Computed values

## ErMnO3 (space group Pnma)
HSE12s results
net magnetic moment μ: 1.40 Bohr magnetons per atom

## IrCo(10-11) surface (space group R-3m), 9.1 Å thick film
LDA results
remark: doubtful: the cells may differ in a second way, such as a distortion that only some of them made, so their differences needn't come from the stated change
net magnetic moment μ: 0.84 Bohr magnetons per atom

## Co4Pd (space group R-3m)
PBEsol results
net magnetic moment μ: 1.39 Bohr magnetons per atom

## Sc5Co4Sn(110) surface (space group P4/mmm), 8.7 Å thick film
HSE12s results
remark: doubtful
net magnetic moment μ: 0.21 Bohr magnetons per atom

## Mn2IrAl (space group F-43m), (110) surface, 8.3 Å film
r2SCAN+rVV10 results
net magnetic moment μ: 2.04 Bohr magnetons per atom

## antiperovskite tetramanganese nitride (space group Pm-3m)
LDA results
net magnetic moment μ: 2.22 Bohr magnetons per atom
measured: saturation moment per atom = 0.192 μB (0 K)

## RbMnVBr6(11-20) surface (space group P312), 6.7 Å thick film
HSE06 results
net magnetic moment μ: 0.78 Bohr magnetons per atom

## OsO2Cl2 (space group I4/mmm), two-dimensional crystal, 2 ML
PBEsol+SOC results
remark: doubtful
net magnetic moment μ: 0.00 Bohr magnetons per atom

## Fe2Al, (0001) film, about 10 Å thick ({111} on the underlying cubic axes), with Co for the outermost Fe
WC results
net magnetic moment μ: 1.25 Bohr magnetons per atom

## cerium sesquisulfide (Ce2S3), (001)-cut slab, approximately 8 Å thick, with Se on the outermost S sites
r2SCAN results
net magnetic moment μ: 0.40 Bohr magnetons per atom

## VNi5P (space group P4/mmm)
r2SCAN results
net magnetic moment μ: 0.24 Bohr magnetons per atom

## NpPt (space group Cmcm)
rMS-RPBEl results
net magnetic moment μ: 1.97 Bohr magnetons per atom